When interstitial H near the interface of ZrO2/SiO2 on Si(001) (1.0 Å into the amorphous ZrO2 from interface 3, the second interface of SiO2 with ZrO2, bonded to 1 O at charge +1, bonded to 2 Zr at charge -1) is calculated with r2SCAN meta-GGA (remark: one site in one model; not converged with the cell's size; its depth differs with its charge; the same calculation in HSE06 missed its lab check), the energy of the +1/-1 charge transition level above the valence-band maximum of silicon is 0.14 eV.